r2SCAN+rVV10 run on cubic Sr3BiI3 (space group #221) finished: density = 4.76 g/cm³, energy above competing phases = -12 meV/atom, cohesive energy = 3.52 eV/atom
DFT-r2SCAN run on trigonal UReB4 (space group #164) finished: density = 12.70 g/cm³, cohesive energy = 6.63 eV/atom, states at Fermi level = 0.455 per eV per atom
DFT-r2SCAN run on triclinic Ru5ZnAl7 (space group #2) finished: density = 7.20 g/cm³, energy above competing phases = 61 meV/atom, cohesive energy = 5.12 eV/atom, states at Fermi level = 0.29 per eV per atom
DFT-r2SCAN run on tetragonal ScMnP (space group #129) finished: density = 4.70 g/cm³, energy above competing phases = 54 meV/atom, cohesive energy = 4.62 eV/atom, states at Fermi level = 0.33 per eV per atom
DFT-r2SCAN run on tetragonal Ti4CoGa (space group #124), spin-paired calculation finished: density = 5.65 g/cm³, cohesive energy = 4.64 eV/atom, states at Fermi level = 1.308 per eV per atom
r2SCAN+rVV10 run on defect chalcopyrite ZnGa2Te4 (space group I-4) finished: density = 5.64 g/cm³, cohesive energy = 2.98 eV/atom; vs expt.: density = 5.67 g/cm³ (defect chalcopyrite, structure uncertain)
DFT-r2SCAN run on rhombohedral Zr2CoAl3 (space group #166) finished: density = 5.34 g/cm³, energy above competing phases = 16 meV/atom, cohesive energy = 5.03 eV/atom, states at Fermi level = 0.54 per eV per atom
r2SCAN+rVV10 run on triclinic Zn4In3Ga3As6Te4 (space group #1) finished: density = 5.61 g/cm³, energy above competing phases = 23 meV/atom, cohesive energy = 3.04 eV/atom